r2SCAN on r2SCAN+rVV10 geometries run on bare RuAl(110) surface, O atom (bonded to C, and to Al of the surface) of intact adsorbed COS, θ = 1.00 nm⁻² (remark: at best metastable, as a reacted form is lower) finished: Bader atomic charge q(O) in the electronic ground state = -1.27 e, Bader charge on O in the core-hole state, including the charge of the hole = -0.82 e, Bader electrons gained by the adsorbate upon core-hole creation (overestimates the charge transfer) = 0.73